Calculated properties

amorphous oxide with a metal composition of In:Ga:Zn = 4:2:3, In atom (neighbours O at 2.09, 2.11, 2.13 and 2.14 Å; nearest metal Zn at 3.11 Å; 2.34 Å from the defect) at an O vacancy (charge +2; the missing O was bonded to 1 In, 1 Ga and 1 Zn; nearest metals In at 2.3 Å, Zn at 2.7 Å, Zn at 2.7 Å, Ga at 3.2 Å and Ga at 3.4 Å) / HSE06 ΔSCF on r2SCAN geometries (remark: not checked against measurements; a learned potential made the glass; includes a lasting rearrangement of the glass; without the cell's charged background, about 0.2 eV higher per unit of positive charge) / In 3d core-level binding energy shift relative to the In average in the defect-free film 0.74 eV
amorphous Ga-Zn oxide (Ga:Zn = 1:1), O atom (bonded to 1 Ga and 3 Zn at 1.87 to 2.08 Å), defect-free, quenched sample 8 / r2SCAN with semicore states (remark: such values missed their lab check; a learned potential made the glass) / ¹⁷O QCC (C_Q) -1.91 MHz
C interstitial near the SiO2/4H-SiC(1-100) interface, amorphous SiO2 side of interface 2, depth 1.0 Å, bound to 1 C and 3 Si in the +2 charge state, 1 C and 2 Si in the -2 state / TASK (remark: one site in one model; includes a wider rearrangement of the stack; the defect moves or rebonds away from this site; not converged with the cell's size; its depth differs with its charge; the same calculation in HSE06 missed its lab check) / Hubbard U of the defect level, U_eff, with q = +1 as the middle charge state -0.36 eV / Hubbard U of the defect level, U_eff, with q = -1 as the middle charge state -0.51 eV
m-HfO2, Ta substitutional on Hf adjacent to a N substitutional on O (TaHf–NO), charge 0, on the O site with 4 Hf at 2.14 to 2.25 Å, atom: Ta with 1 N at 1.97 Å and 6 O at 1.98 to 2.23 Å, part of the defect / r2SCAN ΔSCF (remark: such values missed their lab check, which had only other elements; the frozen core may make Ta's shifts 10 to 20% too large) / Ta 4f XPS chemical shift vs. Ta on the Hf site (q = +1) -0.89 eV / initial-state Ta 4f binding-energy shift with respect to the Ta_Hf defect with charge +1 -0.77 eV / final-state component of the Ta 4f CLS (vs. Ta_Hf with q = +1) -0.12 eV
amorphous In-Ga-Zn oxide (In:Ga:Zn = 1:4:1), Zn atom (bonded to 4 O; 2.73 Å from the defect) at an O vacancy holding one H (charge +1; as H on metal; the missing O was bonded to 2 Ga; nearest metals Ga at 1.8 Å, Ga at 2.4 Å, Zn at 2.7 Å, Ga at 2.9 Å and Zn at 3.0 Å) / LAK on r2SCAN geometries (remark: such values missed their lab check; a learned potential made the glass) / ⁶⁷Zn NMR quadrupolar coupling parameter C_Q -22.6 MHz
single Ta adatom on monolayer h-BN under 1.5% of biaxial tension / HSE06+D3(BJ)//r2SCAN+rVV10 (remark: the same calculation in r2SCAN+rVV10 missed its lab check on metal adatoms; functionals disagree on its spin) / energy of adsorption from the free atom (negative for stable adsorption) -0.706 eV
non-crystalline In-Zn oxide of metal composition In:Zn = 1:1, O atom (neighbours Zn at 1.89 Å (which has 4 O), Zn at 1.96 Å (4 O), In at 2.11 Å (5 O)), sample 7, generated by quenching, no defect introduced, smeared by 1 eV, energy axis anchored to the peak position measured for ZnO / r2SCAN with a full core hole (remark: such values missed their lab check; a learned potential made the glass) / O K-edge onset energy (σ = 0.25 Mb) 531.25 eV / absorption-weighted mean photon energy ⟨E⟩ at the O K edge from 528 to 548 eV 538.41 eV / O K-edge NEXAFS peak position (1st of 4) 533.2 eV / O K-edge absorption peak energy (2nd of 4 peaks) 537.3 eV / O K-edge absorption peak energy (3rd of 4 peaks) 543.6 eV / energy of the 4th of 4 peaks in the oxygen K-edge X-ray absorption spectrum 545.8 eV
wurtzite AlN, Zr substitutional on Al adjacent to a Sc substitutional on Al (ZrAl–ScAl), charge -1, spin 1, about Cs symmetry, nucleus: Sc with 4 N at 2.07 to 2.13 Å, part of the defect, 2.79 Å from the atom with the most spin / HSE06 (remark: not checked against measurements) / e²qQ/h of ⁴⁵Sc -13.9 MHz / EFG asymmetry parameter η 0.01
HfAl2O5 in non-crystalline form, one Ne atom, at one cell's bottleneck, in a ring of 2 Al, 2 Hf and 4 O atoms, centred 1.65 Å from the nearest atom of the undisturbed glass, closest contact Ne to Al 2.11 Å, at the transition state / r2SCAN+rVV10 (remark: a learned potential made the glass; bonds of the glass change) / Bader atomic charge Q(Ne) -0.07 e / max. glass-atom displacement 0.51 Å / distortion energy of the glass matrix 1.12 eV
amorphous oxide with a metal composition of In:Ga:Zn = 1:2:1, O atom (bonded to 3 Ga at 1.84 to 1.98 Å), sample 8, generated by quenching, no defect introduced / r2SCAN with semicore states (remark: such values missed their lab check; a learned potential made the glass) / ¹⁷O QCC (C_Q) 4.78 MHz
zincblende InP (F-43m), Ga substitutional on P (GaP), charge-state-specific ground-state geometry / HSE06 (remark: the same atoms are lower as another defect; the spin is unsure) / ε(+1/0) − E_VBM at ΔV/V = -1.5% (hydrostatic) 0.497 eV / ε(+1/0) − E_VBM at ΔV/V = +1.5% (hydrostatic) 0.531 eV / charge transition level ε(+1/0) relative to the VBM at -2% biaxial strain in the (001) plane, most favorable defect orientation 0.298 eV / charge transition level ε(+1/0) relative to the VBM at +2% biaxial strain in the (001) plane, most favorable defect orientation 0.368 eV / thermodynamic transition level (+1/0) relative to the valence band maximum, uniaxial stress along [110] giving -1% strain, energetically preferred orientation 0.442 eV / thermodynamic transition level (+1/0) relative to the valence band maximum, uniaxial stress along [110] giving +1% strain, energetically preferred orientation 0.451 eV
amorphous Ga-Zn oxide (Ga:Zn = 2:1), Ga atom (bonded to 4 O; 2.52 Å from the defect) at an O vacancy (charge 0; the missing O was bonded to 2 Ga and 1 Zn; nearest metals Ga at 1.6 Å, Zn at 1.8 Å, Ga at 2.3 Å, Ga at 2.5 Å and Zn at 3.4 Å) / HSE06 on r2SCAN geometries (remark: such values missed their lab check; a learned potential made the glass) / quadrupole interaction constant C_Q of the ⁷¹Ga nucleus 14.4 MHz
Hf substituted for one Si atom 0.3 Å below the Si-terminated C49-TiSi2(021) surface, b the longest axis and a the shortest / BEEF-vdW on rescaled rev-vdW-DF2 geometries (remark: the same calculation in rev-vdW-DF2 missed its lab check on pure metals; the real surface would probably be partly covered by its own adatoms) / substitution energy E_sub (Hf on the Si site, elemental solid reference states) 0.80 eV / ΔE_seg (this site minus the equivalent site at 5.1 Å depth) -1.13 eV
cleavage of Si2Cl6* into SiCl2SiCl3* and Cl* on NiSi(111) with Ni/Si termination and 1.9 preadsorbed EtCp per nm², in-plane cell area 1.54 nm² / r2SCAN+rVV10//rev-vdW-DF2 (remark: the same calculation in rev-vdW-DF2 missed its lab check on clean surfaces' barriers; the barrier may be too low, as DFT didn't follow the whole path) / forward activation barrier from the adsorbed reactant 0.80 eV / transition-state energy relative to the gas-phase reactant 0.18 eV
periclase (MgO), Sn substitutional on Mg (SnMg), net spin moment: 1 μB for charge +1, 0 μB for charge 0 / r2SCAN + one-dimensional multiphonon theory with HSE06 coupling (remark: one charge is never the lowest (negative U); such values missed their lab check badly, and real capture can be far faster) / direct NMP electron capture cross section, 300 K, charge state +1 1e-13 cm²
gaseous LuCl2, name: lutetium dichloride / binary-encounter-Bethe (BEB) theory on G0W0 levels//ωB97X-D3(BJ) (remark: not checked against measurements) / σ_ion (total, electron impact, 8 eV) 0.0953 Å² / σ_ion (total, electron impact, 10 eV) 0.388 Å² / σ_ion (total, electron impact, 12 eV) 0.725 Å² / σ_ion (total, electron impact, 15 eV) 2.59 Å² / σ_ion (total, electron impact, 20 eV) 5.29 Å² / σ_ion (total, electron impact, 30 eV) 8.63 Å²
an extra P atom in amorphous Ni50Zr50, relaxed from the largest voids, mean over sites / r²SCAN (remark: a learned potential made the glass) / QB(P) at the TS of the lowest-Ea hop -1.30 e / volume enclosed by the zero-flux surfaces around P at the lowest-barrier hop's saddle point 18.7 Å3 / local moment on the P atom at the top of the lowest migration barrier 0 μ_B / P nearest-neighbor distance in the transition state of the easiest hop 2.18 Å
wurtzite Al0.75Sc0.25N in which Be replaces 2.08% of the cations and O replaces 2.08% of the anions, zero external stress, single Al35Sc12BeN47O SQS cell, concerted ferroelectric switching via layered hexagonal geometry / r2SCAN+rVV10 / average relative displacement of anions and cations on polarization reversal 1.088 Å / effective charge of an anion over its travel -2.97 e
B3-type Zn0.67Mg0.33O:Sn with cation-site occupancies of 4.17% Sn and 4.17% compensating vacancies, no applied stress, one SQS realization with cell contents Zn28Mg16Sn2O48 / r2SCAN+rVV10 (remark: not checked against measurements) / ΔE vs. wurtzite (B4) 65.3 meV per formula unit
a-InGaZnO4 (cooling rate 270 K/ps), Zn atom (bonded to 4 O; 3.82 Å from the defect) at two interstitial H from a split H2 (charge 0; as one H on metal and a hydroxyl; the metals nearest to either H are Zn at 1.7 Å, In at 2.1 Å, Zn at 2.5 Å, Zn at 2.5 Å and In at 2.7 Å) / HSE06 on r2SCAN geometries (remark: such values missed their lab check; a learned potential made the glass) / ⁶⁷Zn NMR quadrupolar coupling parameter C_Q 23.1 MHz
TS1 (AlCl2(H2O)-NH2 + HF, Al–N cleavage, AlN cluster model, aq.), 3 further explicit waters, etchant at 1 mol/L, a path on which the metal first binds the new group; at this point: Al-F forms / ωB97M-V/SMD//B3LYP-D4 / Al-N WBO (bond to leaving group) 0.40 / intrinsic atomic orbital partial charge on the central aluminum atom 1.21 e / IAO charge on the leaving N -0.82 e / WBI of the forming Al–F bond 0.10
non-crystalline In-Zn oxide of metal composition In:Zn = 1:3, In atom (with a share of the trapped electrons; neighbours O at 2.14, 2.19 and 2.22 Å; nearest metal In at 2.86 Å; 1.79 Å from the defect) at an O vacancy (charge 0; the missing O was bonded to 3 In and 1 Zn; nearest metals In at 1.8 Å, In at 2.0 Å, Zn at 2.5 Å, In at 2.7 Å and In at 3.5 Å) / r²SCAN (remark: such values missed their lab check, which had only other elements; a learned potential made the glass; it may ionize in a larger cell) / ¹¹⁵In NMR quadrupolar coupling parameter C_Q -282 MHz / EFG asymmetry parameter η 0.66
anatase TiO2 (I41/amd) with Sb on 3.12% of the Ti sites (9.1×10²⁰ cm⁻³), periodic array of neutral dopants, at the undoped r2SCAN lattice, site symmetry -42m / r²SCAN (remark: not checked against measurements) / interatomic distance from Sb averaged over its first nearest neighbors (1NN) 1.964 Å / shortest distance from Sb to an atom in its first coordination shell 1.956 Å / maximum nearest-neighbor (NN) distance d_max of Sb 1.980 Å / shift of Sb away from its nominal lattice site 0.00 Å / average distance from the original host atom to its nearest neighbors before substitution 1.951 Å
the reaction H2O2* → OOH* + H* on Rh(111) precovered with 1.9 acac per nm², 1.57 nm² cell, acac: acetylacetonate / rev-vdW-DF2 (remark: this method missed its lab check on clean surfaces' barriers; any barrier to entering the layer is left out; only an estimate, as no saddle converged; a reactant or product has no intact minimum; further bonds break past the saddle) / transition-state energy relative to the gas-phase reactant -0.30 eV
amorphous In-Ga-Zn oxide (In:Ga:Zn = 5:1:3), O atom (bonded to 3 In; to 4 In without the defect; 3.26 Å from the defect) at interstitial H (charge +1; as a hydroxyl; nearest metals In at 2.5 Å, Ga at 2.5 Å, Zn at 2.9 Å, In at 2.9 Å and In at 3.1 Å) / r²SCAN (remark: not checked against measurements; a learned potential made the glass; includes a lasting rearrangement of the glass; without the cell's charged background, about 0.2 eV higher per unit of positive charge; with the core hole its sign may differ) / initial-state contribution to the O 1s binding energy shift from the average over O atoms in the defect-free film -0.32 eV / initial-state ΔBE(O 1s) vs. the same atom without the defect -0.63 eV
GaN with dual cation substitution by Be (12.5%) and Sn (12.5%) in the layered-hexagonal (h-BN-type) phase, layers held planar, no applied stress, one SQS realization with cell contents Ga36Be6Sn6N48 / PBEsol (remark: not checked against measurements) / ΔE vs. wurtzite (B4) 395.9 meV per formula unit
Zn substituting for Ni at the Σ3 (111)[1-10] symmetric tilt grain boundary in CsCl-type NiAl, one solute atom per 0.57 nm² / PBEsol (remark: not checked against measurements; the fracture surfaces are metastable) / Rice-Wang change in work of separation per solute atom, solute left in its as-cleaved position (negative if embrittling) -0.86 eV
Si-Cl bond scission by NH3 in the halogen-etched Si model cluster Si(SiH3)3-Cl in water, extra explicit waters: 3, etchant: 1 M, mechanism: associative / DLPNO-CCSD(T)/CBS//B3LYP-D4 plus ωB97M-V/SMD solvation (remark: this method missed its lab check; the change with temperature is unreliable; rough, as its top isn't a saddle) / log10(k_Eyring/s⁻¹) per bond at 80 °C with 1 mol/L etchant 4.0
gaseous HfCl3(NMe2), name: trichloro(dimethylamido)hafnium / G0W0@ωB97X-D3(BJ)//ωB97X-D3(BJ) (remark: not checked against measurements) / ionisation energy of occupied level 7, counted from the highest, degenerate levels grouped 12.6 eV / ionisation energy of occupied level 8, counted from the highest, degenerate levels grouped 12.9 eV / ionisation energy of occupied level 9, counted from the highest, degenerate levels grouped 13.6 eV / ionisation energy of occupied level 10, counted from the highest, degenerate levels grouped 14.0 eV / ionisation energy of occupied level 11, counted from the highest, degenerate levels grouped 14.6 eV / ionisation energy of occupied level 12, counted from the highest, degenerate levels grouped 15.9 eV
Hf0.25Zr0.75O2 in the tetragonal P42/nmc structure with Y replacing 6.25% of the cations, charge-balanced by vacancies on 1.56% of the O sites, no applied stress, one SQS realization with cell contents Zr23Hf7Y2O63 / LDA (remark: not checked against measurements) / mean optical dielectric constant 5.43
gaseous IrHCl3I / PW6B95-D3(BJ)//ωB97X-D3(BJ) (remark: the singlet is spin-contaminated, so the true gap may be twice this; strong spin-orbit coupling is left out) / singlet–triplet gap (ES − ET) 5.0 kJ mol⁻¹
MgF2(110), ligand transfer F* + SOCl2 → Cl* + SOFCl, which hands Cl to a top Mg atom (originally bonded to 5 F), surface area of 1.58 nm² per cell / HSE06-D3(BJ)//r2SCAN+rVV10 (remark: not checked against measurements; the product has a lower form) / ΔE (separated reactants → separated products) 1.03 eV / ΔE_des of the gaseous product 1.03 eV